Calculated properties

compound  symmetry  case  functional  remark  result
a shorted capacitor of polar (Pca21) Hf0.5Zr0.5O2 (001) between Mo(110) electrodes  -  8 cation planes thick, ordered alloy, bcc Mo strained to fit the film, abrupt single-domain model, polarization counted from cubic fluorite, with Ti in place of all the outermost cations at its top interface, at the top electrode  r2SCAN+rVV10  this method missed its lab check; includes any change in the interface's bonding  ΔφBn on switching P from pointing toward the electrode to pointing away from it -0.72 eV; electron barrier change ΔΦn upon switching, scaled to the thick-film limit (polarization away from the electrode minus toward it) -0.67 eV; screening length λ_eff -0.054 angstrom
the reaction CH2C* → CHC* + H* on Si-terminated Mo5Si3(110)  -  -  optB88-vdW//rev-vdW-DF2  the same calculation in rev-vdW-DF2 missed its lab check; the barrier may be too low, as DFT didn't follow the whole path  ETS − EIS, with the adsorbed reactant as initial state 1.16 eV
amorphous 1:3:6 indium-gallium-zinc oxide  -  O atom (bonded to 1 Ga and 2 Zn at 1.86 to 1.96 Å), defect-free, quenched sample 4  HSE06 on r2SCAN geometries  such values missed their lab check; a learned potential made the glass  ¹⁷O quadrupolar coupling constant C_Q 4.20 MHz
reaction Cu(hfac)2* + H* → Cu(hfac)* + Hhfac* on Al-terminated θ-CuAl2(001)  -  Hhfac: hexafluoroacetylacetone (enol), hfac: hexafluoroacetylacetonate  rev-vdW-DF2  -  Cu-O bond length in the transition state (breaking bond) 2.63 angstrom; transition-state O–H distance for the bond being formed 1.22 angstrom; TS imaginary mode frequency with a frozen slab (absolute value) 1130 cm-1; transition-state net Bader charge of the adsorbate -4.96 e; change in forward activation energy on including zero-point energy -0.03 eV
disordered RuO2/Ru(0001) with 3.8 OH nm⁻², a stand-in for ruthenium's native oxide  -  HfCl4 adsorbed on a full inhibitor layer of acetic acid (bound by AcOH + OH* → C2H3O2* + H2O; 3.8 per nm²), less one molecule per cell,, 1.57 nm² cell  transition-state theory on rev-vdW-DF2//r2SCAN+rVV10  not checked against measurements; a better pose may have been missed; its electronic state is in doubt; one patch of a glass that a learned potential made; the reference layer relaxed to a lower form; with estimated vibrations  Ea(molecular desorption, 250 °C) in the Arrhenius rate law 1.35 eV; log10(k_des/s⁻¹) for molecular desorption at 150 °C 2.6; log10(k_des/s⁻¹) for molecular desorption at 250 °C 5.7; log10(k_des/s⁻¹) for molecular desorption at 350 °C 7.8
amorphous 5:1:6 indium-gallium-zinc oxide  -  O atom (bonded to 1 In and 3 Zn; 2.70 Å from the defect) at interstitial H (charge -1; as a hydroxyl; nearest metals Zn at 2.4 Å, Zn at 2.5 Å, In at 2.6 Å, In at 2.6 Å and In at 3.1 Å)  r²SCAN  such values missed their lab check; a learned potential made the glass; it may ionize in a larger cell; metals trap two of the electrons, and in HSE06 such forms are almost never as stable as charge +1; includes a lasting rearrangement of the glass  ¹⁷O quadrupolar coupling constant C_Q -1.85 MHz; quadrupole asymmetry parameter η 0.08
net reaction Co(CO)4(g) + SiH2Cl2(g) = CoSi(s) + 4CO(g) + 2HCl(g)  -  -  ωB97M(2) with measured sublimation enthalpies and rev-vdW-DF2's formation energy of the solid  the same calculation in ωB97M-V missed its lab check  298 K reaction enthalpy 3.14 eV
a-WO3 with 4.1 OH/nm² (W native oxide model)  -  reaction C2H5O* → C2H4O + H* at a full inhibitor layer of ethanol (bound by EtOH + OH* → C2H5O* + H2O; 3.4 per nm²), 1.46 nm² cell  transition-state theory on rev-vdW-DF2//r2SCAN+rVV10  r2SCAN+rVV10 missed its lab check on layers' densities and losses; may be too low, as electrons probably enter the slab's coarsely sampled conduction band; one patch of a glass that a learned potential made; the loss may only thin the layer; with estimated vibrations  log10 of the net rate per site in s⁻¹ at 150 °C, ignoring competing reactions -15.4; log10 of the net rate per site in s⁻¹ at 250 °C, ignoring competing reactions -9.2; log10 of the net rate per site in s⁻¹ at 350 °C, ignoring competing reactions -5.1; log10 of the net rate per site in s⁻¹ at 450 °C, ignoring competing reactions -2.2
cubic aluminium  No. 225  Ni replacing Al at the coherent twin interface with (111) twin plane  r2SCAN (VASP)  this method missed its lab check  change in fault energy per 1% of sites, estimated for a dilute random solid solution 3.5 mJ/m²
Si  Fd-3m  Sn on Si's site at the coherent twin boundary on (111), charge 0  HSE06 on r2SCAN geometries (VASP)  not checked against measurements  segregation energy at the site closest to the fault plane (negative = bound) -0.050 eV
gas-phase dissociative ionization e⁻ + SnH2(OMe)2 → SnH(OMe)2 + H⁺ + 2 e⁻  -  -  PBE0-D3(BJ)//ωB97X-D3(BJ)  not checked against measurements  thermodynamic energy threshold E_thr at 0 K 16.56 eV
amorphous In-Zn oxide (In:Zn = 1:5)  -  In atom (neighbours O at 2.13, 2.15, 2.17, 2.18, 2.19 and 2.22 Å; nearest metal Zn at 2.86 Å; 4.42 Å from the defect) at interstitial H (charge 0; as H on metal; nearest metals Zn at 1.8 Å, In at 2.0 Å, Zn at 2.8 Å, Zn at 2.9 Å and Zn at 3.0 Å)  r²SCAN  a learned potential made the glass; the structure isn't a minimum in HSE06; this form is never the stable one in HSE06  Ns↑ − Ns↓ in the atom's PAW sphere -0.001 electrons; p-projected spin density integrated over the atomic PAW sphere 0.000 electrons; d-projected spin population within the atomic PAW sphere 0.001 electrons
amorphous InGaZnO4 of low density (5.24 g/cm³)  -  Ga atom (bonded to 5 O; 2.04 Å from the defect) at an O vacancy holding one H (charge +1; as H on metal; the missing O was bonded to 2 In and 1 Ga; nearest metals In at 2.0 Å, Ga at 2.0 Å, In at 2.1 Å, Ga at 3.0 Å and In at 3.5 Å)  LAK on r2SCAN geometries  such values missed their lab check; a learned potential made the glass; the sign means little, as η is near 1  ⁷¹Ga quadrupole coupling C_Q (eQV_zz/h) 10.7 MHz
hafnon (hafnium(IV) silicate)  -  substitutional antimony impurity at the hafnium site, in its lowest form at each charge  r²SCAN  not checked against measurements  lowest principal elastic dipole moment at charge +1 and EF = Ev (positive sign: defect expands the lattice) -6.7 eV; second-largest principal value of the elastic dipole tensor Pij at q = +1 with the Fermi level at the valence band edge (positive sign for expansion) -6.7 eV; largest eigenvalue of the defect force-dipole tensor at charge +1, with the Fermi level at the valence band edge (positive when the defect expands the lattice) -3.2 eV
polar orthorhombic (Pca21) Hf0.5Zr0.5O2 with Ba on 3.12% of the cation sites and compensating vacancies on 1.56% of the O sites  -  (001) film at -1% biaxial strain, one quasi-random Zr16Hf15BaO63 cell, single domain, axis 1 the long one and 3 along the polarization as counted from fluorite  LDA  not checked against measurements  e33 -1.44 C m⁻²; e31 -0.88 C m⁻²; e32 -1.72 C m⁻²; e15 -0.07 C m⁻²; e24 0.73 C m⁻²
bare (0001)-oriented Ru  -  band of the up-and-down vibration of H bonded to three Ru (mixed with the rock of CH3 bonded to O; one mode per cell) at the reacting site before the step OMe* + H* → MeOH (earlier: MeOH dissociates at a bond to H), 1.0 nm² cell  r2SCAN+rVV10  such values missed their lab check in r2SCAN+rVV10  harmonic frequency 1159 cm-1
amorphous 1:2:1 indium-gallium-zinc oxide  -  In atom (with a share of the trapped electrons; neighbours O at 2.07, 2.15 and 2.27 Å; nearest metal Ga at 2.70 Å; 2.58 Å from the defect) at interstitial H (charge -1; as a hydroxyl; nearest metals In at 2.6 Å, Ga at 2.6 Å, In at 2.6 Å, Ga at 2.9 Å and Ga at 3.3 Å)  r²SCAN  not checked against measurements; a learned potential made the glass; metals trap two of the electrons, and in HSE06 such forms are almost never as stable as charge +1; includes a lasting rearrangement of the glass; without the cell's charged background, about 0.2 eV higher per unit of positive charge; with the core hole its sign may differ  initial-state In 1s core-level shift (CLS) from the mean In binding energy in the defect-free film 0.47 eV; In 1s BE shift (initial state only, same atom, defective minus pristine) 0.12 eV
Ti(OiPr)4 adsorbed on Si0.5Ge0.5(100)-(2×1), with one H on each dimer atom  -  coverage 0.41 per nm², intact  r2SCAN+rVV10  one random arrangement of the alloy  shortest adsorbate-surface Ti(ads)···H(surf) contact (non-bonded) 3.37 angstrom
CH3I/RhAl(110) with mixed Al/Rh termination  -  -  detailed balance with unit sticking on RPBE//rev-vdW-DF2  the same calculation in rev-vdW-DF2 missed its lab check on binding energies  common logarithm of the desorption rate coefficient k_des in s⁻¹ at 200 °C 12.9; common logarithm of the desorption rate coefficient k_des in s⁻¹ at 300 °C 13.2; common logarithm of the desorption rate coefficient k_des in s⁻¹ at 400 °C 13.4
diamond (carbon)  -  substitutional titanium atom, neutral, 1e20 defects/cm³  PBEsol (partly with r2SCAN force constants) + T-matrix and Boltzmann transport  the same calculation in r2SCAN missed its lab check; from a small supercell, whose images affect the defect strongly  kL (T = 200 K) 1070 W/(m K); kL (T = 400 K) 456 W/(m K); kL (T = 600 K) 381 W/(m K)
zinc-blende AlAs  F-43m  interstitial Li, with the pure elements as reservoirs  rev-vdW-DF2 with HSE06 band edges  a lower state may be missing; not checked against measurements  formation energy ΔEf with the Fermi level at the center of the bandgap -0.43 eV; defect charge state q (EF at midgap) 1 e
MoO(HCl)(NH)Cl* → MoO(NH)Cl* + HCl* on the Mo/N-terminated β-Mo2N(001) surface  -  -  rev-vdW-DF2  this method missed its lab check  ETS − EIS, with the adsorbed reactant as initial state 0.16 eV
OH-covered Cu2O(100) (5.6 bridging OH per nm²), a model for native Cu oxide  -  reaction O-H* + HfCl4 → O-HfCl3* + HCl, 1.43 nm² cell  rev-vdW-DF2//r2SCAN+rVV10  r2SCAN+rVV10 missed its lab check on barriers  ΔE‡ (from the adsorbed state) 0.83 eV; ETS relative to the separated reactants -0.52 eV
Hf2Si2O5N2 in the amorphous state  -  reaction Hf-O + H2O → Hf-OH + H-O of one molecule with one Hf-O bond, at one 2.11 Å bond picked as typical, with the attacked Hf bonded to 4 O and 2 N, and the leaving O to 1 Si and 2 Hf at angles of 97° and 100° to the bond, in the product  r2SCAN+rVV10  a learned potential made the glass; other bonds change too; the attacked bond doesn't fully break  internuclear distance r between the attacked hafnium and the leaving oxygen 2.36 angstrom; distance of the molecule's oxygen atom from the attacked hafnium atom 2.20 angstrom; r(O_mol···H_transferred) 3.50 angstrom; leaving O–transferred H separation 1.00 angstrom
hydroxylated monoclinic ZrO2(-111), with 4.5 bridging OH per nm²  -  reaction O-H* + AlMe2Cl → O-AlMeCl* + CH4 (first ligand exchange), 1.33 nm² cell  r2SCAN+rVV10  -  ZPE shift of the forward reaction barrier, from the adsorbed state -0.12 eV; ΔZPE of the transition state relative to the separated reactants -0.05 eV; ZPE(adsorbed state before reaction) − ZPE(separated reactants) 0.07 eV; ZPE contribution to the overall reaction energy, with reactants and products both at infinite separation 0.02 eV
amorphous HfO2 surface with an OH density of 6.7 nm⁻²  -  reaction O-[C6H11]* + HfCl4 → O-HfCl3* + [C6H11]Cl at a full inhibitor layer of 3-hexyne (bound by hexyne + H* → C6H11*; 2.5 per nm²), 1.19 nm² cell  optB88-vdW//r2SCAN+rVV10  not checked against measurements; one patch of a glass that a learned potential made  energy of the adsorbed products relative to the separated reactants -0.97 eV
HfO2/SiO2 on Si(001) (model 2)  -  model's 2 Si atoms bonded to three Si and one H in the Si in a stack  PBEsol on HSE06 geometries  atoms' shifts narrowly missed their lab check; one small model of the interface; the frozen core made Si's shifts 12% too large in test molecules  mean Si 2p chemical shift (initial state) from the average binding energy in the bulk-like Si region -0.17 eV; minimum initial-state Si 2p core-level shift relative to the mean line inside the Si -0.17 eV; maximum initial-state Si 2p core-level shift relative to the mean line inside the Si -0.17 eV
the gas-phase dissociation SiCpF⁺ → SiF⁺ + Cp  -  -  ωB97M-V//ωB97X-D3(BJ)  not checked against measurements  reaction energy for dissociation at 0 K 2.21 eV
hydroxylated α-cristobalite SiO2(101) with 4.9 single silanols per nm²  -  reaction O-Mg(C5H5)* + NH3 → O-Mg(NH2)* + CpH (co-reactant's ligand exchange; following O-H* + MgCp2 → O-Mg(C5H5)* + CpH; the grafted Mg is bonded to one O and one OH of the surface), 1.63 nm² cell  r2SCAN+rVV10  this method missed its lab check on barriers  transition-state energy relative to the adsorbed state 1.42 eV; ETS relative to separated reactants 0.29 eV
amorphous 2:1:1 indium-gallium-zinc oxide  -  O atom (bonded to 2 In, 1 Ga and 1 Zn; 2.71 Å from the defect) at an O vacancy (charge +2; the missing O was bonded to 3 In; nearest metals In at 2.2 Å, In at 2.5 Å, Ga at 2.7 Å, Zn at 2.7 Å and Zn at 2.8 Å)  r²SCAN  such values missed their lab check; a learned potential made the glass; includes a lasting rearrangement of the glass  ¹⁷O quadrupolar coupling constant C_Q 2.32 MHz; quadrupole asymmetry parameter η 0.55
4H-carborundum  -  substitutional calcium impurity at the silicon site, 4H polytype, quasi-cubic (k) Si site, charge -2, no free-carrier scattering, 1e20 defects/cm³  HSE06 (partly with r2SCAN force constants) + T-matrix and Boltzmann transport  the same calculation in r2SCAN missed its lab check on dopants that give free carriers; the defect's scattering is probably a little low; from a small supercell, whose images affect the defect strongly  in-plane (⊥ c) lattice thermal conductivity at 300 K 202 W/(m K); c-axis lattice thermal conductivity κL at 300 K 172 W/(m K)
CHCHCC(C)O + O → CCHCC(C)O + OH reaction with all species adsorbed on Ir(211)  -  -  RPBE//rev-vdW-DF2  -  activation energy Ea (reference: reactants adsorbed separately) 2.33 eV